wurtzite GaN [P63mc], Ca on Ga's site next to Mn on Ga's site, charge +1, spin 1, about Cs symmetry, nucleus: Ga with 4 N at 1.92 to 2.03 Å, 3.2 Å from the atom with the most spin, mean of 2 alike; DD-PBE0 on HSE06 geometries (remark: the isotropic part lacks core polarization); isotropic hyperfine parameter a(⁶⁹Ga) 26.0 MHz; ⁶⁹Ga anisotropic hyperfine parameter b (A∥ = a + 2b) 2.05 MHz